Computed values

Crystal  Space group  Method  Energy of cohesion [eV atom⁻¹]  experimental value
MgSe  Cmc21  AFQMC  3.595  MgSe (phase not stated): cohesive energy = 3.43 eV per atom (heats of formation)
CaCdO2  P4/mmm  AFQMC  4.371  -
Mg3BN3  P4/mmm  AFQMC  4.567  -
H2Mg2O3  P-3m1  AFQMC  4.507  -